formula	symmetry	method	remark	mixing energy relative to Cd2SnO4 and Cd2SiO4 in the Pbam structure [meV per atom]
Cd4SnSiO8	No. 10	HSE06	doubtful: the cell and its end members may not have kept one structure	23.20